DFT results

Q: What does r2SCAN+rVV10 give for YCoGaTe5 (P-1)?
A: The volume per atom is 30.1 Å^3/atom.